| Crystal | Symmetry | System | Method | Remark | Result | expt. |
|---|---|---|---|---|---|---|
| SrTeO3 | P21/c | Ga substituting for Te, 1 in 8 | r2SCAN | - | total spin magnetic moment of the cell 1 μ_B; maximum atom-resolved spin moment 0.222 μ_B | - |
| hexagonal Ni3In | - | aluminum incorporated on the indium sublattice, on 1 of 6 sublattice sites | OFR2 | doubtful | total spin magnetic moment of the cell 3.493 μ_B | - |
| tetragonal AuAgIn4 | P4/mmm, No. 123 | cadmium incorporated on the silver sublattice, on 1 of 4 sublattice sites | SevenNet-0 (machine-learned potential) | - | energy of substitution 0.2 eV | - |
| silver nickelate | - | thin film exposing the (001) face, ca. 7 Å thick, in the ordered crystal's own setting | HSE06 | - | maximum atom-resolved spin moment 0.933 μ_B | - |
| tetragonal Mo2Pd3(110) surface | I4/mmm, No. 139 | thickness t = 7.7 Å | r2SCAN | - | electronic DOS in a window of about ±0.2 eV centered on the Fermi energy 0.869 states/eV per atom | - |
| PdAu2Sn6 | C2/m | (100) surface, 10.1 Å film | PBEsol | doubtful | electronic DOS in a window of about ±0.2 eV centered on the Fermi energy 0.540 states/eV per atom | - |
| In3Ga4PAs6 | P1 | neutral Ga-on-In antisite (next to 3 As and 1 P), 28-atom cell, from the pure elements | PBEsol | - | formation enthalpy -0.3 eV | - |
| La4YCu5 | P4/mmm | - | PET-OMat-S (machine-learned potential) | - | lowest Γ-point phonon frequency excluding acoustic modes (imaginary reported as negative) 30.78 1/cm | - |
| Ca5Si2Bi | Fmmm | neutral Bi-on-Ca antisite (9-fold site), 32-atom cell, from the pure elements | HSE06 | doubtful: it includes the strain energy of another functional's geometry | formation enthalpy 1.1 eV | - |
| monoclinic tin niobate(001) surface | C2/c, No. 15 | thickness t = 5.6 Å | HSE06 | doubtful: the cells may differ in a second way, such as a distortion that only some of them made, so their differences needn't come from the stated change | E_vac − E_CBM 3.5 eV | - |
| rhombohedral Ta3Co8Sn | R3m, No. 160 | - | PBEsol | - | atomic volume 12 A^3/atom | - |
| trigonal Ti3Mo2Si3C8 | P3m1, No. 156 | - | LDA | - | electronic DOS in a window of about ±0.4 eV centered on the Fermi energy 0.354 states/eV per atom | - |
| Ba2Y2LiCuSe6 | Pm | - | r2SCAN | - | atomic volume 28 A^3/atom | - |
| orthorhombic cadmium selenide | Pmmn, No. 59 | - | HSE06 | - | theoretical largest spacing between adjacent energy levels near the Fermi level 1.580 eV; theoretical HOMO-LUMO energy gap ΔEHL 1.580 eV | CdSe (hexagonal, P63mc): band gap = 1.75 eV |
| orthorhombic InGaTe5 | Cmc2_1, No. 36 | - | BEEF-vdW | doubtful: it includes the strain energy of another functional's geometry | mixing energy relative to Ga2Te5 and In2Te5 in the Cmc21 structure 3.618 meV atom⁻¹ | - |
| orthorhombic Cu2SiSe3 | Cmc2_1, No. 36 | - | HSE06 | - | theoretical direct gap Eg,dir 1.821 eV | - |
| monoclinic Cd4HgZn2S7 | Cm, No. 8 | phosphorus incorporated on the sulfur sublattice (site 3 of 7), on 1 of 21 sublattice sites | HSE06 | doubtful: it includes the strain energy of another functional's geometry | energy of substitution 3.0 eV | - |
| orthorhombic strontium hafnate | Cmcm, No. 63 | yttrium incorporated on the strontium sublattice (8-fold site), on 1 of 8 sublattice sites | r2SCAN | - | a 8.080 Å; b lattice parameter 8.174 Å; c-axis lattice parameter 8.228 Å; mean distance between the dopant and its 8 nearest neighbours 2.591 Å; atomic volume change ΔΩ/Ω0 -0.702 % | - |
| La2Sc2Sb2P | I4/mmm | (100) surface, 12.0 Å film | PBEsol | - | electronic DOS in a window of about ±0.2 eV centered on the Fermi energy 1.057 states/eV per atom | - |
| orthorhombic Ti5NbAl6 | Immm, No. 71 | - | HSE06 | - | theoretical bandgap energy 0.0 eV | - |
| tetragonal FeNiZn2(110) surface | P4/mmm, No. 123 | thickness t = 7.4 Å | vdW-DF2 | - | electronic DOS in a window of about ±0.2 eV centered on the Fermi energy 0.624 states/eV per atom; degree of spin polarisation around EF -34.81 %; maximum atom-resolved spin moment 2.441 μ_B | - |
| tetragonal La3Ni2N3P2 | I4/mmm, No. 139 | - | r2SCAN+rVV10 | - | heat of formation -1.4 eV per atom | - |
| CsRbMgCrH6 | P3m1 | - | r2SCAN | doubtful: two programs disagree under PBEsol | maximum atom-resolved spin moment 1.581 μ_B | - |
| monoclinic Cu8In3Sn | Cm, No. 8 | neutral missing copper atom (site 4 of 4), vs. pure elements, 36 atoms/cell | r2SCAN | - | formation enthalpy 0.8 eV | - |